Simulation summary

When a single Sn adatom on clean TaC(100) is calculated with r2SCAN+rVV10, the dTS(ad–C), shortest, lowest-barrier hop is 2.58 Å, the height above the topmost atom of the clean surface at the saddle point of the lowest-barrier hop is 2.11 Å, the atoms-in-molecules (AIM) charge at the saddle point of the minimum-barrier hop is 0.19 e and the adatom local spin magnetic moment, magnitude, by Hirshfeld analysis at the saddle of the minimum-barrier hop is 0.00 μB.